{"formula": "tetragonal MgSc2Ni", "sg": "P4/mmm", "case": "Ag-for-Mg substitution, sublattice concentration 1/8", "xc": "hybrid DFT (HSE06)", "density of states within about 0.4 eV of the Fermi level [states/eV per atom]": 0.546}
{"formula": "rhombohedral CaAuAl4Ge2", "sg": "R-3m", "case": "neutral missing Ge atom, 32 atoms/cell", "xc": "r²SCAN+SOC", "density of states within about 0.4 eV of the Fermi level [states/eV per atom]": 0.182}
{"formula": "Sc2AlSi2", "sg": "C2/m", "case": "Ge substituting for Si, 1 in 12", "xc": "hybrid DFT (HSE06)", "density of states within about 0.4 eV of the Fermi level [states/eV per atom]": 0.360}
{"formula": "tetragonal Mg2Pt9Ag", "sg": "P4/mmm", "case": "Zn-for-Mg substitution, sublattice concentration 1/4", "xc": "DFT (r2SCAN)", "density of states within about 0.4 eV of the Fermi level [states/eV per atom]": 0.741}
{"formula": "TiTe", "sg": "P-6m2", "xc": "rev-vdW-DF2", "density of states within about 0.4 eV of the Fermi level [states/eV per atom]": 0.598}
{"formula": "MoCoP", "sg": "Pnma", "case": "neutral Mo vacancy, 24-atom cell", "xc": "r²SCAN+rVV10", "density of states within about 0.4 eV of the Fermi level [states/eV per atom]": 0.671}
{"formula": "tetragonal Rh3CoGa4", "sg": "P4/mmm", "case": "neutral missing Rh atom (14-fold site), 32 atoms/cell", "xc": "DFT (PBEsol)", "density of states within about 0.4 eV of the Fermi level [states/eV per atom]": 0.426, "spin polarisation near the Fermi level [%]": 2.10, "largest spin moment on one atom [μB]": 0.489}
{"formula": "PrO", "sg": "Fm-3m", "xc": "DFT (r2SCAN)", "density of states within about 0.4 eV of the Fermi level [states/eV per atom]": 1.782, "spin polarisation near the Fermi level [%]": 83.13, "largest spin moment on one atom [μB]": 2.228}